Computed values

[DFT-r2SCAN] Si(001) surface after adding 1 B, 2 P and 2 H and removing 2 Si (configuration 20474e): energy referenced to the starting point = -0.44 eV